An O atom (bonded to 3 Ga; 2.98 Å from the defect) at an O vacancy (charge 0; the missing O was bonded to 1 In, 1 Ga and 2 Zn; nearest metals Ga at 1.6 Å, Zn at 1.8 Å, In at 2.2 Å, Zn at 2.6 Å and Ga at 3.5 Å) in low-density amorphous structure of InGaZnO4 at 5.53 grams per cubic centimetre was studied in r²SCAN (remark: not checked against measurements; a learned potential made the glass; with the core hole its sign may differ), where its ΔE_B(O 1s, initial state) with respect to the pristine-film O average equals 0.20 eV and its initial-state chemical shift of the O 1s XPS binding energy from the same atom's defect-free value equals -0.28 eV.